According to SevenNet-l3i5+D3(BJ) (machine-learned potential), 8H-zinc(II) sulfide (-1.5% biaxial strain in the (10-10) plane) has a ΔE vs. the undeformed cell of 3.433 meV atom⁻¹ and an average in-plane stress (tensile positive) of -1.881 GPa.